## bcc Mo Σ5 (310)[001] symmetrical tilt grain boundary with V impurity, solute coverage of one atom per 0.78 nm²
r²SCAN results
remark: this method missed its lab check
segregation energy from a substitutional site in bulk Mo (negative if bound) (most stable site): 0.05 eV